Simulation summary

VHfGeO<sub>6</sub> (P3m1), P = 10 GPa by DFT-PBE -> mean density of states in a window of roughly ±0.2 eV centred on E<sub>F</sub> 0.515 states/eV per atom, spin polarization around the Fermi energy 100 %, maximum spin magnetic moment on a single atom 0.990 Bohr magnetons
MoWO<sub>4</sub> (Pnc2), lattice fixed to that of WTiO<sub>4</sub> by RPBE -> mean density of states in a window of roughly ±0.4 eV centred on E<sub>F</sub> 0.417 states/eV per atom
Sn<sub>2</sub>CuAu (P-31m), uniaxial [1-100] strain of -1.2% by DFT-PBEsol -> mean density of states in a window of roughly ±0.4 eV centred on E<sub>F</sub> 0.341 states/eV per atom, strain-induced change in total energy 0.642 meV atom⁻¹, stress along the uniaxial loading direction (positive for tension) -0.718 GPa
CdCaAg<sub>4</sub>La<sub>2</sub> (P4/mmm) by DFT-PBE -> mean density of states in a window of roughly ±0.2 eV centred on E<sub>F</sub> 0.802 states/eV per atom, isotropic shear modulus μ (Hill approximation) 13.20 GPa, E<sub>VRH</sub> 36.48 GPa, C<sub>11</sub> 70.52 GPa, C<sub>12</sub> 38.22 GPa, C<sub>13</sub> 44.61 GPa
TiCsBr<sub>3</sub> (P6<sub>3</sub>/mmc), +2% isotropic strain within the (0001) plane by PW91 (remark: doubtful: the k-mesh, or the interpolation on it, may be too coarse) -> net magnetization 0.3 Bohr magnetons per atom
NbRu2Al (Fm-3m) by r2SCAN+SOC (remark: doubtful: it includes the strain energy of another functional's geometry) -> formation energy -0.7 eV atom⁻¹
Al<sub>6</sub>AsP<sub>2</sub>Sb<sub>3</sub> (Cm), uniaxial [001] strain of +1.6% by HSE06@PBE -> calculated band gap E<sub>g</sub> 0.9 eV
CrHf<sub>3</sub>N<sub>4</sub> (Pm-3m) by DFT-PBEsol -> density ρ 12.16 g/cm³, average nearest-neighbour interatomic distance 2.223 Å, cell parameter a 4.446 Å, average Cr-site bond length (6 nearest neighbors) 2.223 Å
MoAsBr (R3m) by r2SCAN+rVV10 -> isotropic shear modulus μ (Hill approximation) 32.30 GPa, E<sub>VRH</sub> 80.01 GPa, C<sub>11</sub> 157.3 GPa, C<sub>12</sub> 41.04 GPa, C<sub>13</sub> 18.19 GPa
InAgCoSb (Pmn2<sub>1</sub>) by DFT-PBE -> net magnetization 0.1 Bohr magnetons per atom
Li2TaSbO6 (R3) by RPBE -> calculated smallest direct gap 3.494 eV
HgPbSSe (P3m1) by PET-MAD-S 1.6 (machine-learned potential) (remark: without LO-TO splitting) -> top zone-centre optical mode 261 cm^-1
AlMnFe<sub>2</sub>O<sub>6</sub> (P4/mmm), P = 8 GPa by DFT-PBE -> cell parameter a 3.622 Å, unit cell dimension c 7.304 Å, density ρ 5.017 g/cm³, average nearest-neighbour interatomic distance 1.928 Å, average Fe-site bond length (12 nearest neighbors) 2.578 Å
tin disulfide (SnS<sub>2</sub>), two-dimensional crystal by CHGNet 0.3.0 (machine-learned potential) -> mean 2D Young's modulus 28.53 N/m
In<sub>2</sub>PSb (R3m) by DFT-PBEsol -> cell volume per atom 31 Å^3/atom
magnesium metasilicate perovskite by mBJ -> conduction-band effective mass 0.51 m_0